Simulation summary

| Compound | System | Functional | Remark | Result |
|---|---|---|---|---|
| a C dangling bond (backed by three Si) near the interface of SiO2 on the polar faces of 4H-SiC | 0.8 Å into the 4H-SiC from interface 2, the C face, (000-1), of 4H-SiC against SiO2, total charge 0, reaction: C-H + H2O → C-OH + H2 | RPBE + transition-state theory with a kT/h prefactor | one path at one site in one model; not checked against measurements | log10 of the forward rate constant (s⁻¹) from the ZPE-corrected barrier at 125 °C -64.1; log10 of the forward rate constant (s⁻¹) from the ZPE-corrected barrier at 400 °C -32.4; base-10 logarithm of the reverse rate constant (s⁻¹) including zero-point energy at 125 °C -37.3; base-10 logarithm of the reverse rate constant (s⁻¹) including zero-point energy at 400 °C -16.6 |
| intact Si–O bond near the interface between Si4O5N2 and Si(001) | 1.4 Å into the amorphous Si4O5N2 from interface 1, total charge 0, reaction: among the atoms of Si-O + H2, a step that breaks H-H and forms Si-H and O-H | RPBE + transition-state theory with a kT/h prefactor | one path at one site in one model; a more direct path may be much lower; not checked against measurements | log10 of the forward rate constant (s⁻¹) from the ZPE-corrected barrier at 125 °C -24.4; log10 of the forward rate constant (s⁻¹) from the ZPE-corrected barrier at 400 °C -8.9 |
| Ge dangling bond with mixed back-bonding (two Si, one Ge) near SiO2-covered relaxed Si0.5Ge0.5(001) | 0.5 Å into the Si0.5Ge0.5 from interface 2, total charge 0, reaction: Ge-H + NH3 → Ge-NH2 + H2 | HSE06 + transition-state theory with a kT/h prefactor | one path at one site in one model; the bonds that change differ from those named; an end point may not be fully relaxed; not checked against measurements | log10 of the forward rate constant (s⁻¹) from the ZPE-corrected barrier at 125 °C -4.5; log10 of the forward rate constant (s⁻¹) from the ZPE-corrected barrier at 400 °C 2.8; base-10 logarithm of the reverse rate constant (s⁻¹) including zero-point energy at 125 °C 10.3; base-10 logarithm of the reverse rate constant (s⁻¹) including zero-point energy at 400 °C 11.6 |
| a regular Ga-O bond near the interface of amorphous SiO2 on β-Ga2O3(-201) | 0.0 Å into the β-Ga2O3 from interface 1, total charge 0, reaction: Ga-O + H2O → Ga-OH + H-O | HISS + transition-state theory with a kT/h prefactor | one path at one site in one model; the bonds that change differ from those named; not checked against measurements | log10 of the forward rate constant (s⁻¹) from the ZPE-corrected barrier at 125 °C 10.5; log10 of the forward rate constant (s⁻¹) from the ZPE-corrected barrier at 400 °C 11.7; base-10 logarithm of the reverse rate constant (s⁻¹) including zero-point energy at 125 °C 2.6; base-10 logarithm of the reverse rate constant (s⁻¹) including zero-point energy at 400 °C 7.0 |
| Si dangling bond with mixed Ge/O/Si backbonding near the interface of a HfO2/SiO2 stack on Si0.5Ge0.5(001) pseudomorphic to Si | 0.7 Å into the Si0.5Ge0.5 from interface 1, the upper (001) face of Si0.5Ge0.5 against SiO2, total charge 0, reaction: among the atoms of Si• + H2S, a step that breaks Ge-Si, Hf-S and S-H and forms Si-H and Si-S | HISS + transition-state theory with a kT/h prefactor | one path at one site in one model; a more direct path may be much lower; not checked against measurements | log10 of the forward rate constant (s⁻¹) from the ZPE-corrected barrier at 125 °C -11.2; log10 of the forward rate constant (s⁻¹) from the ZPE-corrected barrier at 400 °C -1.1; base-10 logarithm of the reverse rate constant (s⁻¹) including zero-point energy at 125 °C -8.9; base-10 logarithm of the reverse rate constant (s⁻¹) including zero-point energy at 400 °C 0.2 |
| SiO2/Si(001) (model 3) | Si dangling bond (backed by three Si, a centre of the Pb family) near the interface, 0.9 Å into the Si from interface 1, total charge 0, reaction: Si-H + NH3 → Si-NH2 + H2 | HISS + transition-state theory with a kT/h prefactor | one path at one site in one model; not checked against measurements | log10 of the forward rate constant (s⁻¹) from the ZPE-corrected barrier at 125 °C -4.4; log10 of the forward rate constant (s⁻¹) from the ZPE-corrected barrier at 400 °C 2.9; base-10 logarithm of the reverse rate constant (s⁻¹) including zero-point energy at 125 °C -3.6; base-10 logarithm of the reverse rate constant (s⁻¹) including zero-point energy at 400 °C 3.4 |
| threefold-coordinated Si atom bonded to two Si and one O, close to the HfSiO4/Si(001) interface | 0.6 Å into the Si from interface 2, the lower (001) face of Si against HfSiO4, total charge 0, reaction: Si-F + H2O → Si-OH + HF | HISS + transition-state theory with a kT/h prefactor | one path at one site in one model; not checked against measurements | log10 of the forward rate constant (s⁻¹) from the ZPE-corrected barrier at 125 °C -12.4; log10 of the forward rate constant (s⁻¹) from the ZPE-corrected barrier at 400 °C -1.8; base-10 logarithm of the reverse rate constant (s⁻¹) including zero-point energy at 125 °C -0.1; base-10 logarithm of the reverse rate constant (s⁻¹) including zero-point energy at 400 °C 5.4 |
| Ge DB backed by three Ge atoms near the Ge(001)/Al2O3 interface | 0.7 Å into the Ge from interface 1, the upper (001) face of Ge against Al2O3, total charge 0, reaction: Ge• + NH3 → Ge-NH2 + H | LC-ωPBE + transition-state theory with a kT/h prefactor | one path at one site in one model; the bonds that change differ from those named; the released atom ends up bonded, not free; a carrier stays in the bands, so the reacting atoms have another charge; not checked against measurements | log10 of the forward rate constant (s⁻¹) from the ZPE-corrected barrier at 125 °C -1.4; log10 of the forward rate constant (s⁻¹) from the ZPE-corrected barrier at 400 °C 4.7; base-10 logarithm of the reverse rate constant (s⁻¹) including zero-point energy at 125 °C -7.2; base-10 logarithm of the reverse rate constant (s⁻¹) including zero-point energy at 400 °C 1.2 |
| Ga dangling bond back-bonded to three As atoms near the Al2O3/In0.5Ga0.5As(110) interface | 1.2 Å into the In0.5Ga0.5As from interface 1, the upper (110) face of In0.5Ga0.5As against Al2O3, total charge 0, reaction: Ga-H + H2O → Ga-OH + H2 | HISS + transition-state theory with a kT/h prefactor | one path at one site in one model; not checked against measurements | log10 of the forward rate constant (s⁻¹) from the ZPE-corrected barrier at 125 °C 2.7; log10 of the forward rate constant (s⁻¹) from the ZPE-corrected barrier at 400 °C 7.1 |
| Si DB backed by three C atoms near the 4H-SiC(0001)/Al2O3 interface | 0.9 Å into the 4H-SiC from interface 1, the Si face, (0001), of 4H-SiC against Al2O3, total charge 0, reaction: Si-H → bare Si + H on a nearby anion | HISS + transition-state theory with a kT/h prefactor | one path at one site in one model; the same calculation in HSE06 missed its lab check | log10 of the forward rate constant (s⁻¹) from the ZPE-corrected barrier at 125 °C -19.1; log10 of the forward rate constant (s⁻¹) from the ZPE-corrected barrier at 400 °C -5.8 |
| missing O atom near the interface of a HfO2 film on Si(001) | 1.1 Å into the amorphous HfO2 from interface 1, the upper (001) face of Si against HfO2, total charge +2, reaction: H in the O vacancy + H on a nearby anion → the vacancy + H2 | HISS + transition-state theory with a kT/h prefactor | one path at one site in one model; not checked against measurements | log10 of the forward rate constant (s⁻¹) from the ZPE-corrected barrier at 125 °C -25.1; log10 of the forward rate constant (s⁻¹) from the ZPE-corrected barrier at 400 °C -9.3 |
| an O dangling bond (backed by three Hf) near the interface of amorphous HfO2 on monolayer WS2 | 1.8 Å into the amorphous HfO2 from interface 1, total charge 0, reaction: O-H → bare O + H on a nearby anion | RPBE + transition-state theory with a kT/h prefactor | one path at one site in one model; not checked against measurements | log10 of the forward rate constant (s⁻¹) from the ZPE-corrected barrier at 125 °C 4.8; log10 of the forward rate constant (s⁻¹) from the ZPE-corrected barrier at 400 °C 8.4; base-10 logarithm of the reverse rate constant (s⁻¹) including zero-point energy at 125 °C -0.4; base-10 logarithm of the reverse rate constant (s⁻¹) including zero-point energy at 400 °C 5.3 |
| an O vacancy near the interface of monoclinic HfO2(001) on amorphous SiO2 | 6.0 Å into the amorphous SiO2 from interface 1, total charge 0, reaction: Si-Si + HF → Si-F + H-Si | HISS + transition-state theory with a kT/h prefactor | one path at one site in one model; not checked against measurements | log10 of the forward rate constant (s⁻¹) from the ZPE-corrected barrier at 125 °C -10.7; log10 of the forward rate constant (s⁻¹) from the ZPE-corrected barrier at 400 °C -0.8; base-10 logarithm of the reverse rate constant (s⁻¹) including zero-point energy at 125 °C -25.1; base-10 logarithm of the reverse rate constant (s⁻¹) including zero-point energy at 400 °C -9.4 |
| dangling bond of O3≡Ge• type near the Ge(001)/GeO2 interface | 3.7 Å into the amorphous GeO2 from interface 2, total charge 0, reaction: Ge-H + NH3 → Ge-NH2 + H2 | r2SCAN + transition-state theory with a kT/h prefactor | one path at one site in one model; the bonds that change differ from those named; more than one step, with one saddle converged; not checked against measurements | log10 of the forward rate constant (s⁻¹) from the ZPE-corrected barrier at 125 °C -2.1; log10 of the forward rate constant (s⁻¹) from the ZPE-corrected barrier at 400 °C 4.3 |
| regular Al-O bond near the interface of amorphous Al2O3 on SnO(001) | 0.4 Å into the amorphous Al2O3 from interface 1, total charge 0, reaction: Al-O + H2 → Al-H + H-O | HISS + transition-state theory with a kT/h prefactor | one path at one site in one model; an end point may not be fully relaxed; may include a change elsewhere in the stack; not checked against measurements | log10 of the forward rate constant (s⁻¹) from the ZPE-corrected barrier at 125 °C 8.7; log10 of the forward rate constant (s⁻¹) from the ZPE-corrected barrier at 400 °C 10.7 |
| Si dangling bond with mixed Ge/O/Si backbonding near the interface of a HfO2/SiO2 stack on Si0.75Ge0.25(001) pseudomorphic to Si | 0.6 Å into the Si0.75Ge0.25 from interface 1, the upper (001) face of Si0.75Ge0.25 against SiO2, total charge -1, reaction: Si-H + H in a bond of the channel → bare Si + H2 | HSE06 + transition-state theory with a kT/h prefactor | one path at one site in one model; the bonds that change differ from those named; only one step of a longer route, starting from an intermediate; this method missed its lab check | log10 of the forward rate constant (s⁻¹) from the ZPE-corrected barrier at 125 °C -1.1; log10 of the forward rate constant (s⁻¹) from the ZPE-corrected barrier at 400 °C 4.8; base-10 logarithm of the reverse rate constant (s⁻¹) including zero-point energy at 125 °C 3.7; base-10 logarithm of the reverse rate constant (s⁻¹) including zero-point energy at 400 °C 7.7 |